Computed values

LiMgN [Pnma]
functional: r2SCAN+rVV10
total magnetic moment per atom: 0.00 Bohr magnetons per atom